Formula & Case & Functional & Remark & Binding energy (positive if bound) relative to 3 free H atoms (charge +1 before and after) [eV] & Binding energy (positive if bound) relative to 3 free H atoms (charge 0 before and after) [eV] & Binding energy (positive if bound) relative to 3 free H atoms (Fermi level at the VBM of Si) [eV] & Binding energy (positive if bound) relative to 3 free H atoms (Fermi level at mid-gap of Si) [eV] & Binding energy (positive if bound) relative to 3 free H atoms (Fermi level at the CBM of Si) [eV] \\
\hline
a Si vacancy with added 3 H near the interface of Si4O5N2 on Si(001) & 1.0 Å into the Si from interface 1 & HISS & one site in one model; not checked against measurements & 9.06 & 9.03 & 9.06 & 9.06 & 9.11 \\